Calculated properties

Within PBE0-D3(BJ) on r²SCAN+rVV10 geometries, the reaction As-As + HCl → As-Cl + H-As of one molecule with one As-As bond in As2Se3 in the amorphous state (typical homopolar bond of 2.52 Å, target As with 2 Se and 1 As neighbours, departing As with 2 Se and 1 As making 93° and 106° with the bond) (remark: a learned potential made the glass) is found to have a calculated electronic gap of the cell at k = 0 before the gas molecule enters of 2.58 eV, a calculated HOMO–LUMO gap of the reactant-complex cell at Γ of 2.56 eV and a calculated Eg(Γ) of the product cell of 2.62 eV. Within PBE0-D3(BJ) on r²SCAN+rVV10 geometries, the reaction Si-C + HBr → Si-Br + H-C of one molecule with one Si-C bond in organosilicate glass (SiCOH) with 25% of its bridges as Si-CH2-Si (Si32C16O48H32 model) (at one 1.87 Å Si–C linkage selected for a low-energy final state, target Si bonded to 2 O and 2 C, leaving C to 2 H and 2 Si, with Si–C–X angles of 103°, 114° and 116°) (remark: the glass is a bond-switching model) is found to have a calculated electronic gap of the cell at k = 0 before the gas molecule enters of 7.13 eV, a calculated HOMO–LUMO gap of the reactant-complex cell at Γ of 7.19 eV, a calculated HOMO–LUMO gap of the transition-state cell at Γ of 6.30 eV and a calculated Eg(Γ) of the product cell of 7.14 eV. The reaction Nb-O + NH3 → Nb-NH2 + H-O of one molecule with one Nb-O bond in Nb2O5 in the amorphous state (single typical site: bond length 2.01 Å, Nb under attack with 5 O neighbors, departing O with 3 Nb neighbors and angles to the bond of 105° and 124°) was studied in PBE0-D3(BJ) on r²SCAN+rVV10 geometries (remark: a learned potential made the glass), where its calculated electronic gap of the cell at k = 0 before the gas molecule enters equals 4.86 eV, its calculated HOMO–LUMO gap of the reactant-complex cell at Γ equals 4.92 eV, its calculated HOMO–LUMO gap of the transition-state cell at Γ equals 4.66 eV and its calculated Eg(Γ) of the product cell equals 4.49 eV. Within PBE0-D3(BJ) on r²SCAN+rVV10 geometries, the reaction La-O + NH3 → La-NH2 + H-O of one molecule with one La-O bond in La2Si2O7 in the amorphous state (one scissile bond of 2.16 Å chosen for a low-energy transition state and product, 6 O around the attacked La, 3 La around the leaving O at 127° and 138° to the scissile bond) (remark: a learned potential made the glass) is found to have a calculated electronic gap of the cell at k = 0 before the gas molecule enters of 6.68 eV and a calculated HOMO–LUMO gap of the reactant-complex cell at Γ of 6.82 eV. The reaction Hf-N + HCl → Hf-Cl + H-N of one molecule with one Hf-N bond in Hf2Si2O5N2 in the amorphous state (at one 2.55 Å bond picked as typical, with the attacked Hf bonded to 3 N and 3 O, and the leaving N to 2 Si and 2 Hf at angles of 94°, 97° and 132° to the bond) was studied in PBE0-D3(BJ) on r²SCAN+rVV10 geometries (remark: a learned potential made the glass; the molecule falls apart with no barrier; the attacked bond doesn't fully break), where its calculated Eg(Γ) of the product cell equals 4.75 eV. The reaction P=O + H2 → P(H)-OH of one molecule with one P=O bond in phosphosilicate glass (PSG) with P:Si = 1:8 (Si32P4O74 model) (site: 1.45 Å P=O bond selected for low product energy, P coordinated by 4 O, the double-bond O by 1 P) was studied in PBE0-D3(BJ) on r²SCAN+rVV10 geometries (remark: the glass is a bond-switching model), where its calculated electronic gap of the cell at k = 0 before the gas molecule enters equals 7.32 eV, its calculated HOMO–LUMO gap of the reactant-complex cell at Γ equals 7.40 eV and its calculated Eg(Γ) of the product cell equals 7.61 eV. Within PBE0-D3(BJ) on r²SCAN+rVV10 geometries, the reaction Al-O + HCl → Al-Cl + H-O of one molecule with one Al-O bond in Zr2Al2O7 in the amorphous state (single site chosen for a low-energy product: bond length 1.83 Å, Al under attack bound to 5 O, departing O bound to 2 Al and 1 Zr with angles of 111° and 127° to that bond) (remark: a learned potential made the glass; the molecule splits at another bond first; the attacked bond doesn't fully break) is found to have a calculated Eg(Γ) of the product cell of 5.70 eV. Within PBE0-D3(BJ) on r²SCAN+rVV10 geometries, the reaction Si-O + HCl → Si-Cl + H-O of one molecule with one Si-O bond in Zn2SiO4 in the amorphous state (single typical site, bond length 1.65 Å, target Si coordination: 4 O, leaving O coordination: 1 Si and 2 Zn, angles to the bond at O: 117°, 134°) (remark: a learned potential made the glass; the molecule splits at another bond first; the attacked bond doesn't fully break) is found to have a calculated Eg(Γ) of the product cell of 4.81 eV. The reaction Zn-O + H2O → Zn-OH + H-O of one molecule with one Zn-O bond in amorphous ZnSnO3 (at one 1.98 Å bond picked for a low product, with the attacked Zn bonded to 5 O, and the leaving O to 2 Zn and 2 Sn at angles of 94°, 102° and 108° to the bond) was studied in r²SCAN+rVV10 (remark: a learned potential made the glass; the attacked bond doesn't fully break), where its calculated HOMO–LUMO gap of the transition-state cell at Γ equals 1.23 eV and its calculated Eg(Γ) of the product cell equals 1.35 eV. Within PBE0-D3(BJ) on r²SCAN+rVV10 geometries, the reaction Si-O + NH3 → Si-NH2 + H-O of one molecule with one Si-O bond in amorphous TiSi2O6 (at one 1.66 Å bond picked for a low transition state, with the attacked Si bonded to 4 O, and the leaving O to 1 Si and 1 Ti at an angle of 142° to the bond) (remark: a learned potential made the glass) is found to have a calculated electronic gap of the cell at k = 0 before the gas molecule enters of 5.79 eV, a calculated HOMO–LUMO gap of the reactant-complex cell at Γ of 5.84 eV and a calculated Eg(Γ) of the product cell of 5.55 eV. The reaction Si-Si + HBr → Si-Br + H-Si of one molecule with one Si-Si bond in amorphous Si40O70 (SiOₓ, x = 1.75) (at one representative 2.35 Å bond, attacked Si coordinated to 3 O and 1 Si, leaving Si coordinated to 3 O and 1 Si at 106°, 109° and 117° to that bond) was studied in PBE0-D3(BJ) on r²SCAN+rVV10 geometries (remark: the glass is a bond-switching model), where its calculated electronic gap of the cell at k = 0 before the gas molecule enters equals 6.54 eV, its calculated HOMO–LUMO gap of the reactant-complex cell at Γ equals 6.52 eV, its calculated HOMO–LUMO gap of the transition-state cell at Γ equals 5.88 eV and its calculated Eg(Γ) of the product cell equals 6.14 eV. Within r²SCAN+rVV10, the reaction Si-CH3 + H2S → Si-SH + CH4 of one molecule with one Si-CH3 bond in Si40C44H60 model of a-SiC:H at 42 at% H (one 1.87 Å bond selected for a low-lying TS, attacked Si [1 H, 3 C], leaving C [3 H, 1 Si], angles 107°, 112°, 114° to the bond) (remark: the glass is a bond-switching model) is found to have a calculated electronic gap of the cell at k = 0 before the gas molecule enters of 2.92 eV, a calculated HOMO–LUMO gap of the reactant-complex cell at Γ of 2.95 eV, a calculated HOMO–LUMO gap of the transition-state cell at Γ of 2.17 eV and a calculated Eg(Γ) of the product cell of 2.90 eV. The reaction Ga-O + H2 → Ga-H + H-O of one molecule with one Ga-O bond in Ga2O3 in the amorphous state (single typical site: bond length 1.92 Å, Ga under attack with 5 O neighbors, departing O with 3 Ga neighbors and angles to the bond of 113° and 115°) was studied in PBE0-D3(BJ) on r²SCAN+rVV10 geometries (remark: a learned potential made the glass; reducing the cations instead may be far more favourable), where its calculated Eg(Γ) of the product cell equals 4.52 eV. The reaction Ti-O + HCl → Ti-Cl + H-O of one molecule with one Ti-O bond in SrTiO3 in the amorphous state (for cleavage of an individual 1.79 Å Ti–O bond chosen for a low-lying transition state, target Ti bearing 5 O, departing O shared by 2 Ti and 1 Sr at 106° and 157° to that bond) was studied in PBE0-D3(BJ) on r²SCAN+rVV10 geometries (remark: a learned potential made the glass), where its calculated electronic gap of the cell at k = 0 before the gas molecule enters equals 5.65 eV. The reaction In-O + H2S → In-SH + H-O of one molecule with one In-O bond in In2O3 in the amorphous state (2.32 Å bond (low-product choice), In attacked with 5 O neighbours, leaving O with 4 In neighbours at 90°, 105° and 135° to the bond) was studied in PBE0-D3(BJ) on r²SCAN+rVV10 geometries (remark: a learned potential made the glass; the molecule falls apart with no barrier), where its calculated Eg(Γ) of the product cell equals 2.52 eV. The reaction La-O + HBr → La-Br + H-O of one molecule with one La-O bond in LaAlO3 in the amorphous state (one representative bond of length 2.43 Å between the attacked La (bound to 8 O) and the departing O (bound to 4 La, at 103°, 105° and 110° to the bond)) was studied in PBE0-D3(BJ) on r²SCAN+rVV10 geometries (remark: a learned potential made the glass; the molecule falls apart with no barrier; the attacked bond doesn't fully break), where its calculated Eg(Γ) of the product cell equals 5.97 eV. The reaction Ge-Se + HF → Ge-F + H-Se of one molecule with one Ge-Se bond in GeSe2 in the amorphous state (a single 2.4 Å bond, picked for its low product energy, between the attacked Ge (bound to 4 Se) and the leaving Se (bound to 2 Ge, bond angle 79°)) was studied in PBE0-D3(BJ) on r²SCAN+rVV10 geometries (remark: a learned potential made the glass; the highest of 2 saddles), where its calculated HOMO–LUMO gap of the transition-state cell at Γ equals 2.25 eV. Within PBE0-D3(BJ) on r²SCAN+rVV10 geometries, the reaction Sn-O + HBr → Sn-Br + H-O of one molecule with one Sn-O bond in SnO2 in the amorphous state (single typical site: bond length 2.17 Å, Sn under attack with 6 O neighbors, departing O with 3 Sn neighbors and angles to the bond of 101° and 106°) (remark: a learned potential made the glass) is found to have a calculated electronic gap of the cell at k = 0 before the gas molecule enters of 3.08 eV. Within PBE0-D3(BJ) on r²SCAN+rVV10 geometries, the reaction W-O + NH3 → W-NH2 + H-O of one molecule with one W-O bond in WO3 in the amorphous state (for one 1.94 Å W–O bond chosen for its low-energy transition state, attacked W coordinated by 5 O, leaving O by 2 W, W–O–W angle 105°) (remark: a learned potential made the glass; its cells are open ones, with large voids) is found to have a calculated electronic gap of the cell at k = 0 before the gas molecule enters of 4.40 eV, a calculated HOMO–LUMO gap of the reactant-complex cell at Γ of 4.42 eV, a calculated HOMO–LUMO gap of the transition-state cell at Γ of 4.41 eV and a calculated Eg(Γ) of the product cell of 4.29 eV. Within r²SCAN+rVV10, the reaction Ta-O + CH3OH → Ta-OCH3 + H-O of one molecule with one Ta-O bond in Ta2O5 in the amorphous state (single typical site: bond length 2.03 Å, Ta under attack with 6 O neighbors, departing O with 3 Ta neighbors and angles to the bond of 130° and 135°) (remark: a learned potential made the glass) is found to have a calculated electronic gap of the cell at k = 0 before the gas molecule enters of 3.70 eV and a calculated HOMO–LUMO gap of the reactant-complex cell at Γ of 3.56 eV. Within PBE0-D3(BJ) on r²SCAN+rVV10 geometries, the reaction Si-N + HCl → Si-Cl + H-N of one molecule with one Si-N bond in silicon-rich hydrogenated amorphous silicon nitride (SiN:H) with 13% H (modelled as Si52N56H16) (at one 1.78 Å bond picked for a low transition state, with the attacked Si bonded to 3 N and 1 Si, and the leaving N to 3 Si at angles of 103° and 113° to the bond) (remark: the glass is a bond-switching model; the attacked bond doesn't fully break) is found to have a calculated HOMO–LUMO gap of the transition-state cell at Γ of 3.95 eV and a calculated Eg(Γ) of the product cell of 3.94 eV.